{"formula": "aminated m-HfO₂(001) slab carrying bridge-bonded NH₂ (3.8 nm⁻²) and bridge-bonded OH (3.8 nm⁻²)", "case": "reaction Mo(CO)6 → MoC6O6* (in which its C bonds to the surface's O), 1.06 nm² cell", "xc": "HSE06-D3(BJ)//r2SCAN+rVV10", "remark": "not checked against measurements; the slab has a lower form", "reaction energy from the separated reactants to the adsorbed products [eV]": -0.45}
{"formula": "clean TiN(100)", "case": "reaction Co(CO)3(NO) → O* + C3CoNO3* at a full inhibitor layer of aniline (bound by aniline → C6H6N* + ½ H2; 4.5 per nm²), 1.78 nm² cell", "xc": "rev-vdW-DF2//r2SCAN+rVV10", "remark": "not checked against measurements", "ETS relative to the separated reactants [eV]": 2.26, "surface reaction barrier starting from the adsorbed state [eV]": 2.50, "ETS(inhibited) − ETS(uninhibited), each at its best site [eV]": 3.50, "reaction energy from the separated reactants to the adsorbed products [eV]": 0.64}
{"formula": "amorphous SiO₂ with 4.1 OH/nm²", "case": "reaction O-[C3H9Si]* + Mo(MeCp)(CO)2(NO) → O-Mo(CO)2(NO)* + [C3H9Si]MeCp (Mo(MeCp)(CO)2(NO) = dicarbonyl(methylcyclopentadienyl)(nitrosyl)molybdenum) at a full inhibitor layer of (dimethylamino)trimethylsilane (bound by SiMe3(NMe2) + H* → SiC3H9* + C2H7N; 2.8 per nm²), 1.45 nm² cell, gas at 10 Pa", "xc": "transition-state theory on rev-vdW-DF2//r2SCAN+rVV10", "remark": "not checked against measurements; from a constrained structure, not a true saddle; one patch of a glass that a learned potential made; the final products' energy is unknown; the slab has a lower form; with estimated vibrations", "log10(r_net / s⁻¹) per site at 150 °C, competing reactions neglected": -46.2, "log10(r_net / s⁻¹) per site at 250 °C, competing reactions neglected": -37.6, "log10(r_net / s⁻¹) per site at 350 °C, competing reactions neglected": -31.8}
{"formula": "clean W(110)", "case": "reaction Hf(NMe2)4 → Hf(NMe2)3* + NMe2* (Hf(NMe2)4 = tetrakis(dimethylamido)hafnium) at a full inhibitor layer of 1-octanethiol (bound by OctSH → C8H17S* + ½ H2; 6.1 per nm²), 1.48 nm² cell, gas at 10 Pa", "xc": "transition-state theory on rev-vdW-DF2//r2SCAN+rVV10", "remark": "not checked against measurements; from a constrained structure, not a true saddle; the inhibitors move aside, over an unknown barrier; with estimated vibrations", "decadic logarithm of the rate coefficient in s⁻¹ for reaction out of the adsorbed state at 250 °C": -139.4}
{"formula": "Ru(0001) with O adatoms occupying 25% of the hcp hollow sites in a (2×2) array", "case": "MoO2Cl2 adsorbed on a full inhibitor layer of (dimethylamino)trimethylsilane (bound by SiMe3(NMe2) → SiC3H9* + C2H6N*; 1.1 per nm²), 1.76 nm² cell", "xc": "optB88-vdW//r2SCAN+rVV10", "remark": "not checked against measurements; the inhibitors move aside, over an unknown barrier", "molecular adsorption energy (negative if bound) [eV]": -1.35}